Task: estimate the ωB97M-V//ωB97X-D3(BJ) result for the gas-phase ion-pair formation e⁻ + ZrF4(PMe3) → ZrF4⁻ + PMe3⁺ + e⁻ (remark: not checked against measurements).
Answer: thermochemical onset at 0 K 8.07 eV

Q: What does RPBE on r²SCAN geometries give for Pd_Al at the unstable stacking fault (USF) of the [001](110) slip system in ruthenium monoaluminide (RuAl) (Pm-3m, #221) (remark: not checked against measurements; the reference site may not be converged; the straight path's top, though a path that relaxes sideways is lower)?
A: The segregation energy at the site closest to the fault plane (negative = bound) is 0.521 eV and the minimum segregation energy among sites near the fault, negative if attractive is -0.164 eV.

Task: estimate the rev-vdW-DF2 result for atomic B on the Cu(111) surface (2.0 B atoms/nm², most stable site).
Answer: vibrational wavenumber of B in the frozen host (lowest of its three modes) 378 1/cm, middle of three vibrational eigenfrequencies with only the B atom free to move 383 1/cm and wavenumber ν̃ of the highest of three localised boron vibrations in a static lattice 492 1/cm

Task: estimate the rev-vdW-DF2 result for N/Ti-terminated TiN(100) with adsorbed Ti(CH3).
Answer: d(Ti_ads–N_surf), shortest 1.87 Å, shortest bond from adsorbate Ti to surface Ti 2.87 Å, d(C_ads–Ti_surf), shortest 2.47 Å, intra-adsorbate Ti–C bond length 2.06 Å and longest intra-adsorbate C-H bond length 1.12 Å

Q: What does r²SCAN on r²SCAN+rVV10 geometries give for 2H-phase MoS2 (P63/mmc) with 2.08% As-for-S substitution (dopant concentration 7.7×10²⁰ cm⁻³) (layered bulk, neutral dopants in a periodic supercell, undoped r2SCAN+rVV10 lattice parameters, without SOC) (remark: the same calculation in HSE06 missed its lab check)?
A: The optical mass for E ∥ c in the rigid-band model of the undoped crystal at matched hole density is 1.07 mₑ and the hole optical effective mass perpendicular to c from the rigid bands of the pristine host at equal carrier density is 0.781 mₑ.

Task: estimate the r²SCAN+rVV10 result for Sr-doped tetragonal (P42/nmc) HfO2 with Sr on 3.12% of cation sites and compensating vacancies on 1.56% of O sites (ε_xx = ε_yy = -2% referred to the polar phase's (001) plane, this phase's own lowest-energy orientation, one SQS realization, Hf31SrO63) (remark: this method missed its lab check; the tetragonal cell is distorted, and is tetragonal only on average).
Answer: energy referenced to the polar Pca21 film 49.1 meV per formula unit

Task: estimate the HSE06 result for an O vacancy with added H near the interface of amorphous SiO2 on amorphous InGaZnO4 (model 2) (1.2 Å into the amorphous InGaZnO4 from interface 1) (remark: one site in one model; shallow levels aren't counted; the passivant doesn't stay bonded at the defect; the defect moves or rebonds away from this site; its depth differs with its charge).
Answer: lowest-formation-energy charge state across the whole amorphous InGaZnO4 band gap 3 e

Q: What does harmonic transition-state theory on rev-vdW-DF2 give for CH4* → CH3* + H* on the Si-terminated (10-11) surface of hexagonal MoSi2 (remark: this method missed its lab check on barriers)?
A: The log10 of the forward rate constant in s⁻¹ at 200 °C is -4.1, the log10 of the forward rate constant in s⁻¹ at 300 °C is -1.7, the log10 of the forward rate constant in s⁻¹ at 400 °C is 0.0, the log10 of the reverse rate constant in s⁻¹ at 300 °C, per site at unit coverages is -2.3 and the common logarithm of the reaction probability per molecule striking the surface from the gas at 300 °C is -13.0.

Task: estimate the ωB97M-V//ωB97X-D3(BJ) result for the gas-phase dissociation TiCpH3⁺ (rearranged) → TiH3 + Cp⁺ (remark: not checked against measurements; unsure, as CCSD(T) disagrees).
Answer: 0 K dissociation energy 5.43 eV

Q: What does r²SCAN+rVV10 on r²SCAN geometries give for interstitially incorporated Ge in amorphous Al2O3 (q = +4, E_F = E_g/2 above the VBM, average of the lowest-energy sites of all cells) (remark: not checked against measurements; a learned potential made the glass)?
A: The solution energy relative to bulk Ge is 3.73 eV and the formation energy with μ_Ge set to the energy of an isolated Ge atom is -0.33 eV.

Q: What does r2SCAN give for polar orthorhombic (Pca21) ZrO2 with La on 6.25% of the cation sites and compensating vacancies on 1.56% of the O sites ((111) film at +1% biaxial strain, one quasi-random Zr30La2O63 cell) (remark: not checked against measurements)?
A: The mean static relative permittivity at constant strain is 28.9, the out-of-plane static relative permittivity of the film, strain-clamped is 28.2, the one third of the trace of the optical dielectric tensor is 4.98, the static relative permittivity ε_r along the long axis a at constant strain is 23.5, the ε_22^S (static) is 30.2 and the static dielectric constant parallel to the polarization axis c at constant strain is 32.8.

Q: What does r²SCAN-D4//ωB97X-D3(BJ) give for the gas-phase dissociative electron attachment e⁻ + GeCl3(OiPr) → GeCl2(OiPr) + Cl⁻ (remark: not checked against measurements)?
A: The thermochemical onset at 0 K is 0.20 eV.

Q: What does r²SCAN+rVV10 give for a full inhibitor layer of aniline (bound by aniline → C6H6N* + ½ H2) on bare W(110) slab (1.48 nm² supercell, coverage of 2.0 molecules/nm²) (remark: the full layer's count is a toss-up)?
A: The widest pinhole diameter upon removal of the most weakly adsorbed molecule is 6.2 Å, the projected vdW area of the molecules per unit surface area, overlaps counted once is 0.75, the diameter of the largest opening between the molecules is 3.5 Å and the average adsorbate height above the surface (to the top atom of each molecule) is 2.9 Å.

Task: estimate the rev-vdW-DF2 result for the band of the antisymmetric C-H stretch of CH3 bonded to Si (4 modes per cell) at the reacting site after the step O-H* + O-SiMe2(NMe2)* → (O)2SiMe2* + HNMe2 (earlier: SiMe2(NMe2)2 binds at O-H and loses NMe2 as HNMe2) on amorphous SiO2 surface carrying 4.1 × 10¹⁴ OH/cm² (1.5 nm² surface cell) (remark: not checked against measurements; one small patch, and a learned potential made the glass; the product may have lower forms).
Answer: IR intensity per cell from the dynamic dipole normal to the surface 3.3 km/mol

Q: What does RPBE//r²SCAN+rVV10 give for the reaction O(surface) + Cl2(g) → 2 Cl(surface) + 1/2 O2(g) on initially bare m-ZrO2(-111) at an oxygen replacement density of 3.0 nm⁻², with 2 Cl taking the place of each O (1.33 nm² supercell) (remark: not checked against measurements)?
A: The avg. reaction energy, zero to current coverage is -0.28 eV.

Task: estimate the harmonic transition-state theory on rev-vdW-DF2 result for dissociation of adsorbed CH3C(CH3)N into CH3C(CH2)N* and H* on Si-terminated Mo3Si(110) (remark: this method missed its lab check on barriers).
Answer: log10 of the forward rate constant in s⁻¹ at 200 °C 2.8, log10 of the forward rate constant in s⁻¹ at 300 °C 4.4, log10 of the forward rate constant in s⁻¹ at 400 °C 5.6 and log10 of the reverse rate constant in s⁻¹ at 300 °C, per site at unit coverages 6.9

Q: What does r²SCAN-D4//ωB97X-D3(BJ) give for the gas-phase dissociative ionization e⁻ + VO(OMe)2 → VO(OMe)⁺ + OCH3 + 2 e⁻ (remark: not checked against measurements)?
A: The thermochemical onset at 0 K is 11.91 eV.

Q: What does PBE0-D3(BJ)//ωB97X-D3(BJ) give for gaseous Cu(acac)(CNMe) (name: (acetylacetonato)(methyl isocyanide)copper) (remark: not checked against measurements; the ion is at best metastable)?
A: The anion vertical electron detachment energy (VEDE) is 0.93 eV.

Task: estimate the r²SCAN on HSE06 geometries result for the vacancy–O complex (V_Si–O_i) in 4H-carborundum (4H polytype, charge -1, spin 1/2, on the hexagonal site of Si, about Cs symmetry, nucleus: Si with 4 C at 1.84 to 1.90 Å, 1.84 Å from the atom with the most spin).
Answer: net spin within the atom's Voronoi cell 0.002 electrons

Task: estimate the HSE06 on r²SCAN+rVV10 geometries result for B-doped wurtzite Al0.67Sc0.33N with B on 8.33% of cation sites ((0001) film biaxially strained by -2%, one Al28Sc16B4N48 SQS, P reversal in 48 f.u., lowest path found, path unconstrained) (remark: not checked against measurements).
Answer: polarization switching barrier 46.5 meV per formula unit

Q: What does B3LYP-D4/C-PCM with no outer waters give for Y(C3H2O4)(H2O)5⁺ (aq) (capped trigonal prismatic, singlet, ligand bound by 2 carboxyl O; ligand, in any protonation state: malonate)?
A: The oxygen–hydrogen bond length for the most positive hydrogen is 0.971 Å, the E_ZPE is 453.3 kJ/mol and the coordination number of Y is 7.

Q: What does HSE06 give for Cu on In's site in In3AlAs4 (P-43m) (an ordered alloy) (remark: spin-orbit coupling matters here, and is left out; less sure for a partly filled d or f shell; this method missed its lab check)?
A: The (-/2-) charge transition level above the VBM is 0.67 eV and the (-/2-) charge transition level below the CBM is 0.37 eV.

Q: What does ωB97M-V without VV10//ωB97X-D3(BJ) give for gaseous VO2F (name: fluorodioxovanadium) (remark: not checked against measurements)?
A: The rotationally averaged electronic polarisability in the static limit is 5.18 Å3.

Q: What does ωB97M-V//PBE0-D3(BJ) give for the gas-phase reaction ReCp(CO)2(PH3) → ReCp(CO)2 + PH3 (remark: not checked against measurements)?
A: The bond dissociation enthalpy, ΔH_298 is 229.0 kJ/mol, the reaction free energy at 298 K and 1 bar is 183 kJ/mol, the reaction free energy at 500 K and 1 bar is 151 kJ/mol and the reaction free energy at 700 K and 1 bar is 119 kJ/mol.

Q: What does PBEsol on r²SCAN geometries give for Ag dissolved in zirconium(III) nitride (ZrN) (Fm-3m, #225) (chemical potentials bounded by the elemental phases or spontaneous vacancy formation, competing compounds not considered) (remark: not checked against measurements)?
A: The equilibrium activation energy for diffusion by the interstitial mechanism, relative to its most stable site (Zr-rich limit) is 7.00 eV and the equilibrium activation energy for diffusion by the interstitial mechanism, relative to its most stable site (N-rich limit) is 9.78 eV.

Task: estimate the r²SCAN+rVV10 result for an F atom (bonded to C; F-C 1.33 Å; one of 3 alike) of intact adsorbed hexafluoroacetylacetone (enol) on pristine am-InGaZnO4 surface (adsorbate coverage of 0.86 per nm²) (remark: one small patch, and a learned potential made the glass; at best metastable, as a reacted form is lower; a bond of the surface opens).
Answer: height relative to the topmost heavy atom of the surface before adsorption 2.3 Å

Q: What does r²SCAN-D4/SMD//B3LYP-D4 give for the reaction in which H2O2 oxidizes the Si-Si bond of the silicon model cluster SiHF2-SiH3 in water (1 M etchant, +3 explicit H2O, multi-step oxidation) (remark: this method missed its lab check)?
A: The Gibbs energy change ΔG for forming the prereaction complex from the separated reactants at 25 °C is 23.6 kJ/mol, the free energy of TS1 (Si–O formation with H transfer) relative to the isolated reactants at 25 °C is 21.7 kJ/mol, the ΔG(INT) vs. separated reactants (adduct, 25 °C) is 18.4 kJ/mol, the relative Gibbs energy of TS2 at 25 °C (forming Si-O, breaking Si-Si and O-O, transferring H, separated reactants = 0) is 18.4 kJ/mol and the Gibbs free energy of the product complex relative to the separated reactants at 25 °C is -517.6 kJ/mol.

Task: estimate the LDA result for o-ZrO2 (Pca21) with 6.25 cation % Sr filled layer by layer into adjacent cation planes stacked along [001] and compensating vacancies at 3.12% of the O positions (stress-free Zr30Sr2O62 supercell, uniform polarization switching through the Pbcm phase, oxygen passing through the cation planes) (remark: the same calculation in r2SCAN+rVV10 missed its lab check; real films switch at far lower fields).
Answer: intrinsic E_c from the steepest slope of the path (forward) 16.4 MV/cm and ideal coercive field from the steepest point of the switching energy profile, backward 16.5 MV/cm

Task: estimate the r²SCAN+rVV10 result for Pca2₁ Hf0.5Zr0.5O2 with 6.25% Sc on cation sites, compensated by vacancies on 1.56% of O sites ((111) thin film, in-plane biaxial strain 0%, one Hf15Zr15Sc2O63 quasirandom supercell, homogeneous ferroelectric switching along the polar/spacer layer-exchange path).
Answer: average anion displacement relative to the cations 0.543 Å and path-averaged dynamical charge of the anion -1.96 e

Q: What does r²SCAN+rVV10 in VASP give for pseudomorphic Os on bare WC(0001), ending in W (remark: this method missed its lab check on wetting)?
A: The E_b(1 ML) = (E_slab + N E_atom − E_ML/slab)/N is 8.57 eV.

Q: What does r²SCAN+rVV10 give for bis(cyclopentadienyl)ruthenium adsorbed on a full inhibitor layer of acetic acid (bound by AcOH + NH2* → C2H3O2* + NH3; 4.3 per nm²) on amorphous Si3N4 with 4.3 NH2 and 4.3 NH per nm² (1.16 nm² cell) (remark: not checked against measurements; one patch of a glass that a learned potential made; the slab has a lower form)?
A: The energy change on adsorption of the intact molecule (negative if bound) is -0.76 eV.

Q: What does r²SCAN on HSE06 geometries give for the C–C complex (C_O–C_O) in monoclinic hafnium(IV) oxide (P2_1/c, #14) (charge +1, spin 1/2, on the O site with 3 Hf at a mean 2.08 Å and the O site with 3 Hf at a mean 2.08 Å, about C1 symmetry, nucleus: Hf with 5 O at 2.08 to 2.18 Å and 2 C at 2.22 to 2.29 Å, 2.29 Å from the atom with the most spin) (remark: hardly checked against measurements for such a metal; the orbital term is left out, and may be large; the isotropic part lacks core polarization)?
A: The Hf-177 isotropic HFCC is -18.5 MHz and the ¹⁷⁷Hf anisotropic hyperfine parameter b (A∥ = a + 2b) is 14.8 MHz.